Calculated properties

formula  case  theory  remark  result
neutral Y atom interacting with a neutral Cs atom in vacuum  lowest electronic state found, relative to the separate atoms  scalar-relativistic CCSD(T)  not checked against measurements; less sure, as one determinant describes the pair poorly  potential energy of interaction with the atoms 2.4 Å apart 2.472 eV; potential energy of interaction with the atoms 2.6 Å apart 1.231 eV; potential energy of interaction with the atoms 2.8 Å apart 0.588 eV
an isolated pair of neutral Ti and Fe atoms  lowest electronic state found, relative to the separate atoms  scalar-relativistic CCSD(T)  not checked against measurements  potential energy of interaction with the atoms 0.6 Å apart 530.5 eV; potential energy of interaction with the atoms 0.7 Å apart 278.3 eV; potential energy of interaction with the atoms 0.8 Å apart 153.0 eV; potential energy of interaction with the atoms 0.9 Å apart 86.87 eV; potential energy of interaction with the atoms 1 Å apart 49.06 eV; potential energy of interaction with the atoms 1.1 Å apart 26.27 eV
an isolated pair of neutral Ag and Cd atoms  lowest electronic state found, relative to the separate atoms  scalar-relativistic LDA  not checked against measurements  potential energy of interaction with the atoms 0.8 Å apart 617.6 eV; potential energy of interaction with the atoms 0.9 Å apart 386.6 eV; potential energy of interaction with the atoms 1 Å apart 249.7 eV; potential energy of interaction with the atoms 1.1 Å apart 162.8 eV; potential energy of interaction with the atoms 1.2 Å apart 107.3 eV; potential energy of interaction with the atoms 1.3 Å apart 70.37 eV
neutral Si atom interacting with a neutral Tc atom in vacuum  lowest electronic state found, relative to the separate atoms  scalar-relativistic ωB97M-V  not checked against measurements  potential energy of interaction with the atoms 1.1 Å apart 62.49 eV; potential energy of interaction with the atoms 1.2 Å apart 38.82 eV; potential energy of interaction with the atoms 1.3 Å apart 23.36 eV; potential energy of interaction with the atoms 1.4 Å apart 13.54 eV; potential energy of interaction with the atoms 1.5 Å apart 7.156 eV; potential energy of interaction with the atoms 1.6 Å apart 2.823 eV
neutral Sb atom interacting with a neutral Pb atom in vacuum  lowest electronic state found, relative to the separate atoms  scalar-relativistic ωB97M-V  not checked against measurements  potential energy of interaction with the atoms 0.4 Å apart 8992.1 eV; potential energy of interaction with the atoms 0.45 Å apart 6317.1 eV; potential energy of interaction with the atoms 0.5 Å apart 4597.2 eV; potential energy of interaction with the atoms 0.6 Å apart 2597.0 eV; potential energy of interaction with the atoms 0.7 Å apart 1513.6 eV; potential energy of interaction with the atoms 0.8 Å apart 917.9 eV
neutral Y atom interacting with a neutral Pb atom in vacuum  lowest electronic state found, relative to the separate atoms  scalar-relativistic PBE0  not checked against measurements  potential energy of interaction with the atoms 0.35 Å apart 10776.9 eV; potential energy of interaction with the atoms 0.4 Å apart 7431.4 eV; potential energy of interaction with the atoms 0.45 Å apart 5208.8 eV; potential energy of interaction with the atoms 0.5 Å apart 3725.4 eV; potential energy of interaction with the atoms 0.6 Å apart 2050.8 eV; potential energy of interaction with the atoms 0.7 Å apart 1208.9 eV
neutral Cl atom interacting with a neutral Ti atom in vacuum  lowest electronic state found, relative to the separate atoms  scalar-relativistic Hartree-Fock  not checked against measurements  potential energy of interaction with the atoms 1.8 Å apart 0.146 eV; potential energy of interaction with the atoms 2 Å apart -2.435 eV
neutral Mg atom interacting with a neutral Ru atom in vacuum  lowest electronic state found, relative to the separate atoms  scalar-relativistic Hartree-Fock  not checked against measurements  potential energy of interaction with the atoms 1.1 Å apart 61.87 eV; potential energy of interaction with the atoms 1.2 Å apart 40.74 eV; potential energy of interaction with the atoms 1.3 Å apart 27.55 eV; potential energy of interaction with the atoms 1.4 Å apart 18.52 eV; potential energy of interaction with the atoms 1.5 Å apart 12.67 eV; potential energy of interaction with the atoms 1.6 Å apart 8.855 eV
neutral Ar atom interacting with a neutral Br atom in vacuum  lowest electronic state found, relative to the separate atoms  scalar-relativistic CCSD(T)  not checked against measurements  potential energy of interaction with the atoms 0.4 Å apart 2288.5 eV; potential energy of interaction with the atoms 0.45 Å apart 1678.3 eV; potential energy of interaction with the atoms 0.5 Å apart 1217.5 eV; potential energy of interaction with the atoms 0.6 Å apart 683.5 eV; potential energy of interaction with the atoms 0.7 Å apart 421.8 eV; potential energy of interaction with the atoms 0.8 Å apart 277.0 eV
neutral Ne atom interacting with a neutral Rh atom in vacuum  lowest electronic state found, relative to the separate atoms  scalar-relativistic ωB97M-V  not checked against measurements  potential energy of interaction with the atoms 0.2 Å apart 8433.6 eV; potential energy of interaction with the atoms 0.25 Å apart 5201.0 eV; potential energy of interaction with the atoms 0.3 Å apart 3386.4 eV; potential energy of interaction with the atoms 0.35 Å apart 2322.8 eV; potential energy of interaction with the atoms 0.4 Å apart 1663.2 eV; potential energy of interaction with the atoms 0.45 Å apart 1218.6 eV
an isolated pair of neutral P and Ba atoms  lowest electronic state found, relative to the separate atoms  scalar-relativistic r2SCAN  not checked against measurements  potential energy of interaction with the atoms 0.6 Å apart 880.6 eV; potential energy of interaction with the atoms 0.7 Å apart 531.8 eV; potential energy of interaction with the atoms 0.8 Å apart 339.3 eV; potential energy of interaction with the atoms 0.9 Å apart 229.9 eV; potential energy of interaction with the atoms 1 Å apart 160.5 eV; potential energy of interaction with the atoms 1.1 Å apart 110.7 eV
neutral O atom interacting with a neutral K atom in vacuum  lowest electronic state found, relative to the separate atoms  scalar-relativistic LDA  not checked against measurements  potential energy of interaction with the atoms 0.35 Å apart 990.4 eV; potential energy of interaction with the atoms 0.4 Å apart 719.4 eV; potential energy of interaction with the atoms 0.45 Å apart 540.9 eV; potential energy of interaction with the atoms 0.5 Å apart 412.8 eV; potential energy of interaction with the atoms 0.6 Å apart 233.6 eV; potential energy of interaction with the atoms 0.7 Å apart 129.2 eV
neutral N atom interacting with a neutral Na atom in vacuum  lowest electronic state found, relative to the separate atoms  scalar-relativistic r2SCAN  not checked against measurements  potential energy of interaction with the atoms 0.7 Å apart 72.76 eV; potential energy of interaction with the atoms 0.8 Å apart 45.04 eV; potential energy of interaction with the atoms 0.9 Å apart 29.39 eV; potential energy of interaction with the atoms 1 Å apart 19.99 eV; potential energy of interaction with the atoms 1.1 Å apart 13.92 eV; potential energy of interaction with the atoms 1.2 Å apart 9.781 eV
neutral V atom interacting with a neutral Ta atom in vacuum  lowest electronic state found, relative to the separate atoms  scalar-relativistic MP2  not checked against measurements; lacks spin-orbit coupling, which matters here; far from CCSD(T), as second order isn't enough  potential energy of interaction with the atoms 1.2 Å apart 35.31 eV; potential energy of interaction with the atoms 1.3 Å apart 16.54 eV; potential energy of interaction with the atoms 1.4 Å apart 5.062 eV; potential energy of interaction with the atoms 1.6 Å apart -5.665 eV
isolated system of two neutral krypton atoms  lowest electronic state found, relative to the separate atoms  scalar-relativistic PBE0  the same calculation in r2SCAN missed its lab check on noble gases' repulsion below 80 eV  potential energy of interaction with the atoms 0.3 Å apart 8294.6 eV; potential energy of interaction with the atoms 0.35 Å apart 5617.7 eV; potential energy of interaction with the atoms 0.4 Å apart 3896.1 eV; potential energy of interaction with the atoms 0.45 Å apart 2793.6 eV; potential energy of interaction with the atoms 0.5 Å apart 2079.2 eV; potential energy of interaction with the atoms 0.6 Å apart 1146.7 eV
neutral Li atom interacting with a neutral W atom in vacuum  lowest electronic state found, relative to the separate atoms  scalar-relativistic LDA  not checked against measurements; lacks spin-orbit coupling, which matters here  potential energy of interaction with the atoms 0.7 Å apart 120.2 eV; potential energy of interaction with the atoms 0.8 Å apart 73.22 eV; potential energy of interaction with the atoms 0.9 Å apart 44.96 eV; potential energy of interaction with the atoms 1 Å apart 27.65 eV; potential energy of interaction with the atoms 1.1 Å apart 17.10 eV; potential energy of interaction with the atoms 1.2 Å apart 10.73 eV